DFT results

Formula  Symmetry  Functional  Remark  Result
Mg2ZrNi  P4mm  r²SCAN  -  volume 18.9 Å³ per atom
Ag2ZrSn  P4/mmm  r²SCAN  -  colour CIELAB (L*) 72; colour CIELAB (a*) 0.00; colour CIELAB (b*) -1; colour CIELAB (C*) 1
Sc3PdAl3Sn2  P-62m  r²SCAN  -  electrons per atom (filled shells, Sc 3d) 1.9; band centre from the Fermi level (filled shells, Sc 3d) -2.07 eV; electrons per atom (filled shells, Pd 4d) 9.3; band centre from the Fermi level (filled shells, Pd 4d) -4.38 eV; electrons per atom (filled shells, Al 3p) 2.4; band centre from the Fermi level (filled shells, Al 3p) -3.75 eV
PdPt3As  Cmcm  r²SCAN  -  reflectance (450 nm) 52 %; reflectance (550 nm) 56 %; reflectance (633 nm) 58 %; reflectance (650 nm) 59 %
Ni2MnIn  I4/mmm  r²SCAN  -  unscreened plasma energy of free electrons 6.74 eV; least unscreened plasma energy over polarisations 6.27 eV; lowest plasmon 13.26 eV; plasmonic quality −ε1/ε2 at 633 nm 0.14; sunlight absorbed by an opaque piece 39 %; daylight through a 10 nm film 35 %
LiRu2Ga3  Cmmm  r²SCAN  -  mean Bader charge (Li) 0.84 e; mean Bader charge (Ru) -0.78 e; mean Bader charge (Ga) 0.24 e
SrGa2UCl8  P2/m  r2SCAN+rVV10  -  quadrupole coupling size (Ga) 18.4 MHz; highest NQR line (Ga) 9.57 MHz
ammonium metaarsenite  P2_1/c  r2SCAN+rVV10  -  energy above hull 0.0 meV/atom; cohesive energy 3.70 eV/atom; density 2.81 g/cm³
La2Se2S  Cmc2_1  r2SCAN+rVV10  -  elastic constant (C11) 108 GPa; elastic constant (C12) 41.3 GPa; elastic constant (C13) 53.0 GPa; elastic constant (C22) 97.8 GPa; elastic constant (C23) 42.0 GPa; elastic constant (C33) 76.3 GPa
BaIn2UBr8  P2/m  r2SCAN+U  -  magnetisation 0.047 T
C10H24ClGaN2O2  P-1  r2SCAN+rVV10  -  nearest neighbours (H–C) 1.09 Å; nearest neighbours (C–O) 1.41 Å; nearest neighbours (N–C) 1.47 Å; nearest neighbours (Ga–O) 1.85 Å; nearest neighbours (Ga–Cl) 2.22 Å
Li2BaPa2O7  I4/mmm  r2SCAN shifted to the HSE06 gap+SOC  -  onset of direct absorption at 1 per μm 5.03 eV; theoretical onset above band gap 0.51 eV; onset of direct absorption at 10 per μm 5.85 eV; direct absorption at 589 nm 0.00 per μm; efficiency of an ideal solar cell 0.5 μm thick by direct absorption 0.0 %
Ta2V3P2  C2/m  r²SCAN  -  interband ε2 (3 eV) 17; interband ε2 (5 eV) 11
Cu6ScO8  Fm-3m  r²SCAN  -  reflectance (450 nm) 21 %; reflectance (550 nm) 20 %; reflectance (633 nm) 18 %; reflectance (650 nm) 18 %
Cu3(SeO3)2Cl2  P-1  r2SCAN+U  -  largest spin moment within a sphere 0.71 μB
Mn2HfS4  P4_122  r²SCAN  -  field gradient Vzz (Hf) 1.39 ×10²¹ V/m²; field gradient's asymmetry (Hf) 0.75; quadrupole coupling size (Hf) 113 MHz; highest NQR line (Hf) 22.8 MHz
Ni3Sb2  Ibam  r²SCAN  -  resistivity times mean free path along worst axis 18.8 ×10⁻¹⁶ Ω m²
La6Sb5Se  C2/m  r2SCAN+rVV10  -  states at Fermi level with spin-orbit coupling 0.23 per eV per atom
MnCoPd6  P4/mmm  r²SCAN  -  magnetic moment 1.03 μB per atom
Ca2Ni2In  C2/c  r²SCAN  -  interband ε2 (0.5 eV) 75; interband ε2 (0.75 eV) 52; interband ε2 (1 eV) 34; interband ε2 (1.25 eV) 31; interband ε2 (1.5 eV) 22; interband ε2 (2 eV) 15
Sr2Rh4ZnGa3  P-4m2  r²SCAN  -  plasma frequency 3.43 eV; rms Fermi velocity 4.75 ×10⁵ m/s; resistivity times mean free path 21.4 ×10⁻¹⁶ Ω m²; lowest plasma frequency 2.77 eV; highest plasma frequency 3.72 eV; resistivity times mean free path along best axis 18.3 ×10⁻¹⁶ Ω m²
RaThAs2  R-3m  r2SCAN+rVV10  -  hole mass (in the ab plane) 0.53 m_e; hole mass (along c) 0.94 m_e
C10H6Cl2N2O2  P2_1/c  r2SCAN+rVV10  -  field gradient Vzz (O) 13.7 ×10²¹ V/m²; field gradient's asymmetry (O) 0.27; quadrupole coupling size (O) 8.48 MHz; highest NQR line (O) 2.51 MHz; field gradient Vzz (N) -7.77 ×10²¹ V/m²; field gradient's asymmetry (N) 0.04
Pt2Au3  R-3m  r²SCAN  -  states at the Fermi level per eV per atom of its element (Pt 5d) 1.25; states at the Fermi level per eV per atom of its element (Au 5d) 0.11
RbW3Cl9  P-3  r2SCAN+U  -  effective density of valence states at 300 K 2e+20 per cm³; distance to the next valence band of its spin 0.01 eV; distance to the valence top of the other spin 0.00 eV
Mn2CoInC  P4/mmm  r²SCAN  -  site moments (Mn) 3.04 μB; site moments (Co) 1.25 μB; site moments (In) -0.14 μB; site moments (C) -0.17 μB
AM-1 (Na2TiSi4O11·2H2O)  -  r²SCAN  -  distance to the next valence band 0.00 eV
K2Er2PaS6  C2/m  r2SCAN+rVV10 shifted to the HSE06 gap  -  refractive index at 589 nm (perpendicular to the ab plane) 2.08; refractive index at 589 nm (along b) 2.56; refractive index at 589 nm (along a) 2.57
La2InGaTe5  Cmc21  HSE06  -  theoretical band gap 0.00 eV
Zr5Ir  C2/m  r²SCAN  metallic, and in good metals electrons carry most of the heat  bulk over shear modulus 2.33; longitudinal sound speed 4.44 km/s; transverse sound speed 2.32 km/s; mean sound speed 2.59 km/s; Debye temperature 279 K; minimum lattice thermal conductivity 0.66 W/(m K)
LaMg2Cu2  C2/m  r²SCAN  -  states at the Fermi level per eV per atom of its element (La 5d) 1.13; states at the Fermi level per eV per atom of its element (La 4f) 0.11; states at the Fermi level per eV per atom of its element (Cu 3d) 0.058
TbNi4As2  P4_2/mnm  r²SCAN  -  mean Bader basin volume (Tb) 15.4 Å³; mean Bader basin volume (Ni) 11.9 Å³; mean Bader basin volume (As) 17.2 Å³